Simulation summary

formula & symmetry & system & theory & remark & result \\
\hline
a vacancy of Ga at the 180° domain wall on (21-30) in wurtzite GaN & - & an IDB* with a kink every 2½ cells, whose step moves those kinks, charge -3, one defect per 87 Å² of wall & PBEsol on r2SCAN+rVV10 geometries & not checked against measurements & domain-wall propagation barrier in the absence of the defect, at equal wall area 1.095 eV \\
hexagonal wurtzite AlN with 8.33% anion-site P doping & - & stress-free, Al48P4N44 cell & r²SCAN & - & longitudinal bulk acoustic wave velocity along the c axis, open circuit 10.94 km s⁻¹ \\
amorphous In-Ga-Zn oxide (In:Ga:Zn = 2:2:1) & - & O atom (neighbours Ga at 1.89 Å (which has 5 O), In at 2.06 Å (6 O), In at 2.25 Å (5 O)), defect-free, quenched sample 6 & HSE06 ΔSCF on r2SCAN geometries & not checked against measurements; a learned potential made the glass & O 1s XPS binding energy shift vs. the mean over O atoms in the defect-free film -0.24 eV \\
ZrO2:Ce (3.12 cat%) in the monoclinic P21/c phase & - & stress-free, one quasi-random Zr31CeO64 cell & PBEsol & - & shortest cell edge in the pseudocubic setting 5.143 angstrom; middle pseudocubic lattice parameter 5.219 angstrom; longest pseudocubic lattice constant 5.308 angstrom \\
a-InGaZnO (In:Ga:Zn = 2:1:1) & - & Zn atom (bonded to 4 O; 3.82 Å from the defect) at interstitial H (charge +1; as a hydroxyl; nearest metals In at 2.6 Å, Ga at 2.6 Å, In at 2.7 Å, Ga at 2.8 Å and In at 2.8 Å) & r²SCAN & not checked against measurements; a learned potential made the glass; without the cell's charged background, about 0.2 eV higher per unit of positive charge; with the core hole its sign may differ & initial-state Zn 1s core-level shift (CLS) from the mean Zn binding energy in the defect-free film 0.37 eV; initial-state chemical shift of the Zn 1s XPS binding energy from the same atom's defect-free value -0.02 eV \\
Si0.5Ge0.5(100)-(2×1), with one H on each dimer atom, after adsorbing 3.3 HCl per nm² & - & 1.23 nm² cell & RPBE//r2SCAN+rVV10 & a rebuilt layer, which a real surface needn't reach; one random arrangement of the alloy; r2SCAN+rVV10 missed its lab check on level shifts & vacuum potential energy step change from the unmodified surface, relative to the deep-slab potential 0.44 eV \\
CHCH(C)O adsorbed on Mo(111) & - & - & rev-vdW-DF2 & - & minimum bond length from adsorbed-species carbon to surface molybdenum 2.11 angstrom; minimum bond length from adsorbed-species oxygen to surface molybdenum 2.09 angstrom; longest C-C bond length in the adsorbate 1.52 angstrom; longest C–H bond in the adsorbed species 1.11 angstrom; adsorbate C–O bond length 1.54 angstrom \\
gaseous CoF2Cl & - & name: chlorodifluorocobalt & ωB97X-D3(BJ) & - & zero-point vibrational energy 0.144 eV \\
bare AlN(10-10) & - & recoil ejection of Al from the surface, kick along the outward normal to the Al atom, which has 3 Al-N bonds to the surface and lies 0.21 Å below the highest atom, 0.93 nm² cell at 0 K & RPBE on r2SCAN geometries & not checked against measurements & unrelaxed binding energy of Al (cost of removal as a neutral atom, all atoms fixed) 10.60 eV \\
gaseous In(CF3) & - & name: (trifluoromethyl)indium & binary-encounter-Bethe (BEB) theory on Hartree-Fock orbitals with an ωB97M-V threshold & not checked against measurements & total electron-impact ionization cross section at 70 eV 7.93 Å²; total electron-impact ionization cross section at 100 eV 8.32 Å²; total electron-impact ionization cross section at 200 eV 7.50 Å²; total electron-impact ionization cross section at 500 eV 4.95 Å²; total electron-impact ionization cross section at 1000 eV 3.17 Å² \\
Ge2Si≡Si• center near the interface of HfO2/SiO2 with Si0.75Ge0.25(001) coherently strained to Si & - & 0.6 Å into the Si0.75Ge0.25 from interface 4, the lower (001) face of Si0.75Ge0.25 against SiO2, total charge 0, reaction: Si• + HF → Si-F + H & RPBE & one path at one site in one model; a route with other bond changes is lower; the released atom ends up bonded, not free; not checked against measurements & apparent activation energy relative to the separated neutral dangling bond and gas-phase HF 1.89 eV \\
Ru(EtCp)2 adsorbed on bare Co(0001) & - & coverage 0.68 per nm², intact & rev-vdW-DF2 & the same calculation in r2SCAN+rVV10 missed its lab check & adsorption energy (negative if bound) -1.04 eV \\
gas-phase dissociative electron attachment e⁻ + AlMe(OH2) → Al(OH2)⁻ (rearranged) + CH3 & - & - & B2GP-PLYP-D3(BJ)//ωB97X-D3(BJ) & not checked against measurements & 0 K thermochemical threshold energy 0.17 eV \\
CHCCCH2CHCO* dissociation into CHCH2CCCH* and CO* on Rh(211) & - & - & harmonic transition-state theory on RPBE//rev-vdW-DF2 & - & log10 of the forward rate constant in s⁻¹ at 200 °C 9.6; log10 of the forward rate constant in s⁻¹ at 300 °C 10.3; log10 of the forward rate constant in s⁻¹ at 400 °C 10.7; log10 of the reverse rate constant in s⁻¹ at 300 °C, per site at unit coverages 5.0 \\
the gas-phase reaction Ru(cod)(CO)3 → Ru(cod)(CO)2 + CO & - & cod: 1,5-cyclooctadiene & r2SCAN+rVV10//PBE0-D3(BJ) & the same calculation in ωB97M-V missed its lab check & heat of reaction, ΔH, at 298 K 153.9 kJ mol⁻¹ \\
wurtzite GaN with Sc on 25% of the cation sites, with the dopants filling adjacent basal planes in turn & - & stress-free, Ga36Sc12N48 cell, single domain & LDA & the same calculation in r2SCAN+rVV10 missed its lab check & piezoelectric strain coefficient d33 3.9 pm/V; piezoelectric strain coefficient d31 -1.8 pm/V; piezoelectric strain coefficient d15 -8.2 pm/V; effective d33,f of a film clamped by its substrate, along c 2.62 pm/V \\
alpha-quartz silicon(IV) oxide & - & carbon incorporated on the oxygen sublattice (C_{O}), charge -1, spin 1/2, about C1 symmetry, nucleus: Si with 3 O at 1.64 to 1.65 Å and 1 C at 1.74 Å, 1.74 Å from the atom with the most spin & HSE06 & the isotropic part lacks core polarization & smallest-magnitude principal value of the ²⁹Si hyperfine tensor 40.8 MHz; ²⁹Si hyperfine parameter A_2 (principal values ordered by magnitude) 50.7 MHz; ²⁹Si principal hyperfine coupling constant of largest magnitude 53.0 MHz \\
ZnSe (zinc monoselenide) & F-43m & slip by 1/2[1-10] on (111), in the shuffle set, with 10×10²⁰ free electrons per cm³ & r²SCAN & - & Burgers vector magnitude of the slip 4.007 angstrom \\
amorphous InGaZnO4 quenched at 270 K/ps & - & Ga atom (bonded to 5 O; 2.41 Å from the defect) at interstitial H (charge -1; as a hydroxyl; nearest metals Zn at 2.4 Å, Ga at 2.4 Å, Ga at 2.8 Å, Ga at 3.4 Å and Ga at 3.6 Å) & LAK on r2SCAN geometries & such values missed their lab check; a learned potential made the glass; metals trap two of the electrons, and in HSE06 such forms are almost never as stable as charge +1; includes a lasting rearrangement of the glass & ⁷¹Ga quadrupole coupling constant (C_Q) 19.7 MHz \\
freestanding ZrO2 membrane with (011) faces and 8 cation layers, derived from the polar oIII polymorph (Pca2_1) & - & polar axis c, with 1 × (O replaced by 2 Cl) on each face per 38 Å² cell, faces named by its polarization as cut & PBEsol on r2SCAN+rVV10 geometries & not checked against measurements; the film left that phase as it relaxed, and what it became depends on the search; rough, as the bare film leaves this phase & total-energy change per oxygen atom of the bare film replaced by 2 Cl, with uptake of HCl and release of H2O (exothermic if negative) -1.479 eV \\
gas-phase ligand-exchange reaction Si(OCH3)4 + Al(CH3)3 → Si(CH3)(OCH3)3 + Al(CH3O)(CH3)2 & - & - & transition-state theory with Eckart tunneling on r2SCAN-D4//ωB97X-D3(BJ) & not checked against measurements & base-10 logarithm of the limiting high-pressure rate constant k_∞ in cm³ molecule⁻¹ s⁻¹ at 100 °C -19.9; base-10 logarithm of the limiting high-pressure rate constant k_∞ in cm³ molecule⁻¹ s⁻¹ at 200 °C -19.1; base-10 logarithm of the limiting high-pressure rate constant k_∞ in cm³ molecule⁻¹ s⁻¹ at 300 °C -18.5; base-10 logarithm of the limiting high-pressure rate constant k_∞ in cm³ molecule⁻¹ s⁻¹ at 400 °C -18.0 \\
clean Si-Co-Si trilayer-terminated CoSi2(111) & - & surface Si atom (bonded to 3 Co and Si, and to Mo of the adsorbate; level with the adsorbate-free surface's top heavy atom; one of 2 alike) beside reacted Mo(CO)6 (split into C5MoO5 (on Co and Si) and CO (on Co)), coverage 0.91 per nm² & RPBE ΔSCF on r2SCAN+rVV10 geometries & its lab check passed, but had no case like this; other products may be lower & Si 2p3/2 binding energy (referenced to the Fermi level, calibrated to one measured line) 98.98 eV; Si 2p3/2 CLS relative to the substrate component -0.52 eV \\
gaseous HCl⁺ & - & doublet, cation of: hydrogen chloride & ωB97X-D3(BJ) & - & Cl–H separation 1.318 angstrom \\
InF3(01-12) & - & reaction In* + 3 F* + 3 Hhfac(g) → In vacancy + In(hfac)3(g) + 3 HF(g) at a top In atom (originally bonded to 6 F), 1.17 nm² cell & r2SCAN+rVV10 & this method missed its lab check on which materials etch & overall energy of reaction per atom etched 3.03 eV \\
TaC (tantalum(IV) carbide) & Fm-3m & diffusion of interstitial copper & HSE06 on r2SCAN geometries & not checked against measurements; a hybrid on so coarse a k-mesh is unreliable in a metal & migration energy for three-dimensional diffusion 2.45 eV \\
rearranged NH2/NH-terminated amorphous Si3N4 after adsorption of 6.9 HCl/nm² & - & removal of one surface atom as SiCl4(g), 1.16 nm² cell & rev-vdW-DF2//r2SCAN+rVV10 & not checked against measurements; a rebuilt layer, which a real surface needn't reach; an upper bound; one patch of a glass that a learned potential made & removal energy of the most easily removed site found, with surface species providing any ligands 3.86 eV \\
gas-phase dissociation InMe(NHMe) → In(NHMe) + CH3 & - & - & CCSD(T)//ωB97X-D3(BJ) & not checked against measurements & bond dissociation energy (BDE) at 0 K 0.77 eV \\
gaseous MoCpH(CO)2 & - & name: dicarbonyl(cyclopentadienyl)hydridomolybdenum & ωB97M-V//ωB97X-D3(BJ) & a ground state's spin is unsure & weight of Mo-centered 4d orbitals in the vertical-ionization hole orbital 75 %; weight of C-centered 2p orbitals in the vertical-ionization hole orbital 14 %; weight of O-centered 2p orbitals in the vertical-ionization hole orbital 9 %; root-mean-square orbital radius r_rms of the electron removed by vertical ionization 1.7 angstrom \\
CH2CNH on the Ni/Si-terminated (111) surface of NiSi & - & - & r2SCAN+rVV10//rev-vdW-DF2 & the same calculation in rev-vdW-DF2 missed its lab check on binding energies & Gibbs adsorption energy within the harmonic approximation at 200 °C and 10 Pa -1.50 eV; Gibbs adsorption energy within the harmonic approximation at 300 °C and 10 Pa -1.20 eV; Gibbs adsorption energy within the harmonic approximation at 400 °C and 10 Pa -0.91 eV \\
ferroelectric orthorhombic hafnium(IV) oxide & - & complex formed by the oxygen self-interstitial and titanium incorporated on the hafnium sublattice (O_{i}–Ti_{Hf}), in its lowest form at each charge & HSE06 & not checked against measurements & ΔV_rel (q = -2, E_F = E_V) 5.6 Å3; V_rel (q = -2, E_F = CBM) 2.8 Å3; biaxial strain coefficient of the formation energy ((001) plane, tensile strain positive) in charge state -2, Fermi energy at the valence-band maximum 23 meV/%; strain derivative of the defect formation energy under uniaxial tension along [100], charge state -2, Fermi level at the VBM 39 meV/% \\
ClF3 adsorbed on the bare (111) facet of Ir & - & coverage 0.98 per nm², reacted: split into Cl (on Ir) and 3 × F (on Ir), 3 Cl-F bonds opened & rev-vdW-DF2 & the same calculation in r2SCAN+rVV10 missed its lab check & reactive adsorption energy from the gas (negative if exothermic) -6.78 eV \\
cubic diindium trioxide & - & copper incorporated on the indium sublattice (Cu_{In}), charge 0, spin 1, on the In site with 6 O at a mean 2.18 Å, about S6 symmetry, nucleus: Cu with 6 O at 2.05 to 2.06 Å, part of the defect and with the most spin & PBEsol on HSE06 geometries & not checked against measurements & nuclear quadrupole coupling constant e²qQ/h of ⁶³Cu 3.63 MHz \\